Computed values

Calculations on HfPd14Cu (space group P4/mmm, No. 123) with r2SCAN meta-GGA yield an atomic volume of 15.0 Å^3/atom. Calculations on MoRuGe (space group P-6m2, No. 187) with r2SCAN meta-GGA yield an atomic volume of 14.5 Å^3/atom. Calculations on Cs2FeGaS4 (space group C2, No. 5) with r2SCAN+rVV10 yield an atomic volume of 29.8 Å^3/atom. With r2SCAN meta-GGA, we obtain for Sc7Co2Te2 (space group Imm2, No. 44) an atomic volume of 21.3 Å^3/atom. With r2SCAN+rVV10, we obtain for Ba2Cu2S3 (space group C2/m, No. 12) an atomic volume of 25.4 Å^3/atom. With r2SCAN meta-GGA, we obtain for NaRaRhF6 (space group P312, No. 149) an atomic volume of 17.4 Å^3/atom. Calculations on YPt2Au (space group I-4m2, No. 119) with r2SCAN meta-GGA yield an atomic volume of 18.0 Å^3/atom. With r2SCAN meta-GGA, we obtain for MgRh3B2 (space group P6/mmm, No. 191) an atomic volume of 12.5 Å^3/atom. Calculations on La8IrGa3 (space group P63mc, No. 186) with r2SCAN meta-GGA yield an atomic volume of 30.2 Å^3/atom. Calculations on Y6AuZn2 (space group Immm, No. 71) with r2SCAN meta-GGA yield an atomic volume of 26.3 Å^3/atom. With r2SCAN+rVV10, we obtain for AuPSe (space group Pca21, No. 29) an atomic volume of 22.1 Å^3/atom. With r2SCAN meta-GGA, we obtain for TaNb2Ru (space group P4/mmm, No. 123) an atomic volume of 16.9 Å^3/atom. Calculations on Y4MgSe7 (space group Cm, No. 8) with r2SCAN+rVV10 yield an atomic volume of 24.9 Å^3/atom. With r2SCAN meta-GGA, we obtain for Y2Au6Al (space group P-3m1, No. 164) an atomic volume of 20.0 Å^3/atom. With r2SCAN meta-GGA, we obtain for La2Ni4CuSi3 (space group P-4m2, No. 115) an atomic volume of 16.1 Å^3/atom. With r2SCAN meta-GGA, we obtain for Ti2Ta4Ge3C3 (space group C2/c, No. 15) an atomic volume of 13.8 Å^3/atom.